Al(CH3CH(CH2)CH3)(acac) adsorbed on Al/Sc-terminated Al3Sc(111), acac: acetylacetonate by RPBE//rev-vdW-DF2 (remark: the same calculation in rev-vdW-DF2 missed its lab check) → formation energy taking Al(s), CH4(g), H2O(g) and H2(g) as the reference states 8.20 eV
platinum (space group Fm-3m), freestanding [100]-oriented nanowire, 1.25 nm in diameter,, 32 atoms per unit cell, T = 300 K, transport along the wire axis, projected onto atomic spheres by PBEsol → ballistic conductance projected onto the under-coordinated atoms, normalised to the total 65.0 %
gaseous BFBr2, name: dibromofluoroborane by binary-encounter-Bethe (BEB) theory on Hartree-Fock orbitals with an ωB97M-V threshold (remark: not checked against measurements) → total electron-impact ionization cross section at the peak 9.65 Å², electron energy E_max at peak ionization cross section 72 eV
InGaZnO4 with an amorphous structure, O atom (bonded to 2 Ga and 1 Zn; 3.91 Å from the defect) at interstitial H (charge -1; as a hydroxyl; nearest metals Ga at 2.5 Å, In at 2.7 Å, In at 2.9 Å, In at 2.9 Å and Zn at 3.0 Å) by HSE06 on r²SCAN geometries (remark: such values missed their lab check; a learned potential made the glass; it may ionize in a larger cell; metals trap two of the electrons, and in HSE06 such forms are almost never as stable as charge +1; includes a lasting rearrangement of the glass) → electric quadrupole coupling constant C_Q of the O-17 nucleus 5.80 MHz
aqueous-phase ligand exchange equilibrium [Au(NH3)3(H2O)]³⁺ + NH3 ⇄ [Au(NH3)4]³⁺ + H2O by ωB97M-V/SMD//B3LYP-D4 with 12 explicit outer waters plus a DLPNO-CCSD(T) correction found without them (remark: the same calculation in ωB97M-V/SMD missed its lab check; the method's mean absolute error on like measurements is 2.3 log units) → common logarithm of the equilibrium binding constant at 25 °C 10.7
polar orthorhombic (Pca2_1) ZrO2, Gd on 6.25% of cation sites, Sc on 6.25% of cation sites, compensating O vacancies on 3.12% of O sites, unstressed, one Zr28Gd2Sc2O62 SQS, uniform polarization inversion, SA-type oxygen displacement across the cation planes, Pbcm structure on the path by r²SCAN+rVV10 (remark: a more distorted form of the stress-free polar phase is lower; 4f levels left out) → saddle-point volume per cation site 33.60 Å^3, calculated E_gap (at the transition state) 3.69 eV
Heusler Rh2CuSn (space group Fm-3m) by r²SCAN with spin–orbit coupling (remark: not checked against measurements) → Sharvin conductance per unit area through the (001) plane 0.580 ×10¹⁵ S/m², Sharvin conductance per unit area through the (110) plane 0.531 ×10¹⁵ S/m², Sharvin conductance per unit area through the (111) plane 0.550 ×10¹⁵ S/m², ballistic conductance per area, mean over all planes 0.551 ×10¹⁵ S/m²
gas-phase reaction VI3 → VI2 + I by a collision-limit estimate on CCSD(T)//PBE0-D3(BJ) (remark: not checked against measurements; the program warned about an electronic state) → upper limit of log10 k∞ (k∞ in s⁻¹) at 200 °C -7.0, upper limit of log10 k∞ (k∞ in s⁻¹) at 300 °C -3.0, upper limit of log10 k∞ (k∞ in s⁻¹) at 400 °C -0.2
H3O⁺-assisted cleavage of the Si-Si bond in the silicon model cluster Si(OH)3-SiH3 by HF in water, with 3 extra waters treated explicitly, 1 mol L⁻¹ preassembled etchant, via an associative path other than the lowest path identified by LC-ωPBE-D3(BJ)/SMD//B3LYP-D4 (remark: this method missed its lab check) → ΔG‡ at 25 °C (maximum rise in G from the reactants or any prior minimum) 123.8 kJ mol⁻¹
TaP (space group I41md), free-standing 1.16 nm thick (100) film, 7 atomic layers, 300 K, current along [001] by PBEsol on rescaled r²SCAN geometries (remark: not checked against measurements) → ballistic Landauer conductance per unit width at μ − E_F = -0.2 eV 2.95 G₀/nm, ballistic Landauer conductance per unit width at μ − E_F = -0.1 eV 2.21 G₀/nm, ballistic Landauer conductance per unit width at μ − E_F = +0.1 eV 1.70 G₀/nm, ballistic Landauer conductance per unit width at μ − E_F = +0.2 eV 2.23 G₀/nm
Ir3Si (space group I4/mcm), relaxed using the r2SCAN functional by HSE06 + Boltzmann transport with a constant mean free path (remark: the same calculation in r2SCAN missed its lab check; the mean Hall coefficient's sign depends on the scattering that is assumed) → weak-field ordinary Hall coefficient at 295 K with the magnetic field along the a axis 0.819 ×10⁻¹⁰ m³/C, ordinary Hall coefficient R_0 in the low-field limit (T = 295 K, H ∥ c, negative for electrons) 3.22 ×10⁻¹⁰ m³/C, orientationally averaged weak-field ordinary Hall coefficient at 295 K 1.62 ×10⁻¹⁰ m³/C
zinc-blende gallium phosphide (space group F-43m), point defect P(i), charge +1, Cs symmetry, local vibrational mode: the 2nd highest of 6 found about its light atoms, mainly a stretch of Ga-P by RPBE at r²SCAN's lattice (remark: further local modes may be missing) → harmonic wavenumber for a supercell of 64 lattice sites with single-k-point sampling 449 cm-1
HfSiO4 (space group I41/amd), Ti migration by the interstitial mechanism, path: the lowest for long-range travel along one line, charge +2 by HSE06 (remark: the supercell may bias an open shell's anisotropy; not checked against measurements) → ∂E_m/∂ε_biax in the (001) plane, tensile strain positive -82 meV/%, minimum strain derivative of the migration barrier over orientations, uniaxial stress along [100] (tensile strain positive) -44 meV/%, maximum strain derivative of the migration barrier over orientations, uniaxial stress along [100] (tensile strain positive) -34 meV/%
detachment of CH3CH(CH3)NC(CH3)NC(CH3)CH3 from the Cu adatom of Cu(CH3CH(CH3)NC(CH3)NC(CH3)CH3)* on Cu(111), with CH3CH(CH3)NC(CH3)NC(CH3)CH3 remaining on the surface by RPBE//rev-vdW-DF2 → activation energy (E_a) relative to the adsorbed reactant state 2.33 eV
reaction Ru(C6H6)* → Ru* + C6H6* on Ru/Si-terminated CsCl-type RuSi(110) by rev-vdW-DF2 (remark: this method missed its lab check; only an estimate, as no saddle converged) → activation energy (E_a) relative to the adsorbed reactant state 1.87 eV
gas-phase reaction MoO2Br2 + cyclo[OSiH2OSiH2OSiH2] → MoO2(OSiH2OSiH2OSiH2Br)Br, second reactant: a molecular model of a siloxane ring of three Si; surface modeled: silica by PW6B95-D3(BJ)//ωB97X-D3(BJ) (remark: not checked against measurements) → ΔH of reaction at 298 K -12.5 kJ mol⁻¹
hydroxylated monoclinic HfO2(-111), with 2.3 terminal OH and 2.3 bridging OH per nm², Cl atom (in Cl3Hf; bonded to Hf, and to Hf of the surface; Cl-Hf 2.50 Å, Cl-surface Hf 2.69 Å) of the adsorbed product of the step O-H* + HfCl4 → O-HfCl3* + HCl, coverage 0.76 per nm² by PBEsol ΔSCF on r²SCAN+rVV10 geometries (remark: its lab check passed, but had no case like this; the product may have lower forms) → Cl 2p3/2 BE (vs. E_vac of the adsorbate-free surface, one-point calibration to experiment) 203.93 eV
Zn/O co-substituted wurtzite AlN (8.33% of cation sites Zn, 8.33% of anion sites O), stress-free, Al44Zn4N44O4 SQS supercell, one configuration by HSE06 (remark: the same calculation in r2SCAN+rVV10 missed its lab check) → thickness-extensional coupling factor squared, k_t² 6.7 %
free-standing rutile (P42/mnm) TiO2(101) slab with 6 cation layers, 2×1 in-plane cell, uptake of 3 H2O per face per 50 Å² by one-shot HSE06 on r²SCAN+rVV10 orbitals and geometries (remark: not checked against measurements; sensitive to the arrangement of H; one-shot gaps come out too wide in this compound; the k-mesh can miss a band edge) → higher-vacuum-level-side electron affinity 3.00 eV, electron affinity relative to the lower of the film's two vacuum levels 2.92 eV, calculated E_gap (counting any surface states) 4.03 eV
second intermediate in the aqueous cleavage of the Si-N bond of Si(NHSiH3)2(OH)-NHSiH3 (a cluster model of silicon nitride) by NH2OH (by its O), 3 further explicit waters, etchant at 1 mol/L, associative path; at this point: adduct by ωB97M-V/SMD//B3LYP-D4 → Wiberg bond index of the Si–N bond to the leaving group 0.75, IAO net charge q(Si) of the central atom 1.74 e, leaving-nitrogen IAO charge -1.18 e
cubic diamond (carbon), C(i)-H(i), charge -1, atom: C with 1 H at 1.01 Å and 3 C at 1.31 to 1.44 Å, part of the defect by HSE06 ΔSCF on r²SCAN geometries (remark: such values missed their lab check; it made C-H's shift too negative) → ΔE_B(C 1s) relative to the perfect crystal -4.05 eV
the gas-phase protolysis RhF6 + HI → RhF5I + HF by transition-state theory with Eckart tunneling on ωB97M-V//ωB97X-D3(BJ) (remark: this method missed its lab check on rates; in ωB97M-V at 300 °C it's limited by collisions, so only an upper bound; needs a change of spin, so may be far slower; overstated, as the saddle lies below the reactants; a path in another spin may be far faster) → log10 of the reaction probability per collision (100 °C, quartet path, high-pressure limit) 0.0, log10 of the reaction probability per collision (200 °C, quartet path, high-pressure limit) 0.0, log10 of the reaction probability per collision (300 °C, quartet path, high-pressure limit) 0.0, log10 of the reaction probability per collision (400 °C, quartet path, high-pressure limit) 0.0
SiCl3CH3* → CH3* + SiCl3* over the Si-terminated (011) facet of PtSi (b < a < c) by harmonic transition-state theory on RPBE//rev-vdW-DF2 (remark: the reactant is unbound in this method, so this means little) → log10 k_f(200 °C) in s⁻¹ -7.5, log10 k_f(300 °C) in s⁻¹ -4.1, log10 k_f(400 °C) in s⁻¹ -1.7
gas-phase dissociative ionization e⁻ + MgCp(SMe) → Mg(SMe)⁺ + Cp + 2 e⁻ by ωB97M-V//ωB97X-D3(BJ) (remark: not checked against measurements) → 0 K thermochemical threshold energy 10.58 eV
intermediate of the gas-phase silylation Rh(acac)(cod) + Si2H6 → Rh(SiH3)(cod) + SiH3OC(CH3)(CHC(CH3)(O)), singlet, whose only reacting bonds are the old Rh-O and the new Rh-Si; acac: acetylacetonate, cod: 1,5-cyclooctadiene by PBE0-D3(BJ)//ωB97X-D3(BJ) (remark: not checked against measurements) → relative enthalpy at 298 K (vs. separated reactants) -27.1 kJ mol⁻¹
gas-phase reaction [La(iBu)3]2 → 2 La(iBu)3 by PBE0-D3(BJ) (remark: not checked against measurements) → ΔH_diss at 298 K 164.0 kJ mol⁻¹, reaction entropy change at 298 K, 1 bar 204 J/(mol K)
aluminum nitride (space group P63mc), Ge substituting for Al at the I1 intrinsic stacking fault on (0001), q = +1 by r2SCAN (remark: not checked against measurements) → dopant segregation energy at the site closest to the fault plane, taken from the side of the polar fault with the lower dopant energy, negative values meaning segregation is favored 0.046 eV, dopant segregation energy at the most favorable site near the fault, taken from the side of the polar fault with the lower dopant energy, negative values meaning segregation is favored 0.001 eV
clean CoSi2(111) with the surface stacking sequence Si/Co/Si, Ti atom (bonded to 4 Cl, and to Co and 2 Si of the surface) of intact adsorbed TiCl4, adsorbed at an areal density of 0.91/nm² by RPBE ΔSCF on r²SCAN+rVV10 geometries (remark: its lab check passed, but had no case like this; its calibration, in a metal, may not carry over; at best metastable, as a reacted form is lower; less sure for a transition metal in a compound) → binding energy of the Ti 2p3/2 photoemission line (zero at the Fermi level, calibrated using one measured line) 455.21 eV
isolated slab with 16 metal-atom layers built from bulk P42/nmc Hf0.5Zr0.5O2 in the (112) orientation, indexing cell: 3.6 × 3.6 × 5.2 Å, cation order: alternating Hf/Zr planes, adsorbates: none by r²SCAN+rVV10 (remark: not checked against measurements; it may have no barrier to the lower form; only metastable) → cation Bader charge averaged over cation layer 1 on both sides (layer 1 = outermost) 2.60 e, cation Bader charge averaged over cation layer 2 on both sides (layer 1 = outermost) 2.64 e, cation Bader charge averaged over cation layer 3 on both sides (layer 1 = outermost) 2.68 e, cation Bader charge averaged over cation layer 4 on both sides (layer 1 = outermost) 2.67 e, cation Bader charge averaged over cation layer 5 on both sides (layer 1 = outermost) 2.68 e, cation Bader charge averaged over cation layer 6 on both sides (layer 1 = outermost) 2.68 e
intermediate 2 of Si(NHSiH3)2F-NHSiH3 + H2O (Si–N scission, H3PO4-assisted, aqueous, silicon nitride cluster model), 3 further explicit waters, etchant at 1 mol/L, associative path; at this point: adduct by ωB97M-V/SMD//B3LYP-D4 → Wiberg bond index of the Si–N bond to the leaving group 0.81, IAO net charge q(Si) of the central atom 1.79 e, leaving-nitrogen IAO charge -1.17 e, Wiberg bond index of the newly formed Si–O bond 0.47
reaction Al(C2H5)3* + TaF5* → Al(C2H5)3F* + TaF4* on the Al-terminated Al3Ta(110) surface by harmonic transition-state theory on rev-vdW-DF2 (remark: this method missed its lab check on barriers; only an estimate, as no saddle converged; further bonds break past the saddle) → log10 of the site-normalized forward rate constant in s⁻¹ at unit coverages, 200 °C 11.5, log10 of the site-normalized forward rate constant in s⁻¹ at unit coverages, 300 °C 11.8, log10 of the site-normalized forward rate constant in s⁻¹ at unit coverages, 400 °C 12.0, common logarithm of the rate constant of the back reaction in s⁻¹ per site, at 300 °C and unit coverages 7.9
α-AlF3(01-12) with an added AlF3 monomer, reaction Al* + 3 F* + 3 Sn(acac)2(g) → Al(acac)3(g) + 3 SnF(acac)(g) at the added Al atom (originally bonded to 5 F), 1.92 nm^2 surface supercell by r²SCAN+rVV10 (remark: this method missed its lab check on which materials etch) → overall energy of reaction per atom etched 1.61 eV